When HfZrO<sub>4</sub> (hafnium zirconate) [Pc] is calculated with PET-MAD-S 1.6 (machine-learned potential), the atomic volume is 11.3 Å3/atom.
We ran PBE+D3(BJ) on ZrCl<sub>4</sub> (zirconium chloride) [P2/c] (remark: without LO-TO splitting) and found that its highest-frequency Γ mode without LO–TO splitting is 396 cm⁻¹.
When B1 lead monosulfide is calculated with PBEsol (remark: doubtful: the gap is so narrow that the bands may be crossed or inverted), the calculated electronic band gap is 0.13 eV. Measurements on PbS (Fm-3m) find a band gap of 0.41 eV (bulk).
When PbSnO<sub>2</sub>S [Amm2] is calculated with LDA (remark: doubtful), the mean density of states in a window of roughly ±0.2 eV centred on E<sub>F</sub> is 0.087 states/eV per atom.
We ran PBEsol on HfGeO<sub>4</sub> (hafnium germanate) [Pmmn] (remark: doubtful) and found that its ε<sub>∞</sub> (isotropic average) is 5.660 and its n<sub>avg</sub> (long-wavelength limit, mean over directions) is 2.379.
When TaWC2 [R-3m] is calculated with PBEsol, the mean density of states in a window of roughly ±0.2 eV centred on E<sub>F</sub> is 0.382 states/eV per atom and the ⟨v<sub>F</sub>⟩ is 7.318 10⁵ m/s.
We ran PBE on Mo<sub>6</sub>Mn<sub>6</sub>C [Fd-3m] and found that its ΔH<sub>f</sub> is -0.05 eV per atom.
We ran PBE on WSiC<sub>2</sub> [P6<sub>3</sub>mc] (biaxial ε<sub>∥</sub> = -1.5%, (0001) plane) and found that its atomic volume is 11.5 Å3/atom.
When WNbO<sub>4</sub> [Cmmm] (at 10 GPa) is calculated with r²SCAN, the atomic volume is 11.1 Å3/atom.
We ran PBE+D3 on In<sub>2</sub>Al<sub>8</sub>P<sub>5</sub>Sb<sub>5</sub> [Cm] (uniaxially strained by +4.5% along [010], zero transverse strain) and found that its calculated smallest direct gap is 0.687 eV.
When Ba2ZrTe4 [I4/mmm] is calculated with WC (remark: doubtful), the mean density of states in a window of roughly ±0.2 eV centred on E<sub>F</sub> is 0.139 states/eV per atom.
When Ba<sub>2</sub>HgB<sub>2</sub>O<sub>6</sub> [R-3m] is calculated with HSE06@PBE, the calculated electronic band gap is 3.35 eV.
We ran PBE on paraelectric lithium metatantalate (at 4 GPa) (remark: doubtful) and found that its CBM effective mass is 0.65 m₀.
We ran rev-vdW-DF2 on Ge2Ga2Se5 [P-3m1] (at 4 GPa) and found that its lattice parameter a is 3.776 Å, its lattice constant c is 15.07 Å, its density is 6.064 g/cc, its mean nearest-neighbour distance is 2.617 Å, its shortest Ga–neighbor distance in the first coordination shell is 2.498 Å and its largest Ga–ligand distance in the first coordination shell is 2.792 Å.
We ran LDA on Sc<sub>4</sub>YN<sub>5</sub> [R-3m] and found that its ΔH<sub>f</sub> is -2.33 eV per atom.
When La<sub>2</sub>CuAl [P4/mmm] is calculated with PBE, the mean density of states in a window of roughly ±0.2 eV centred on E<sub>F</sub> is 0.872 states/eV per atom and the ⟨v<sub>F</sub>⟩ is 3.208 10⁵ m/s.